Within DFT-r2SCAN, Bi substituting for Cd in Cd2HgO3 in R-3m (1 in 8) (remark: doubtful) is found to have a substitutional energy of 0.86 eV.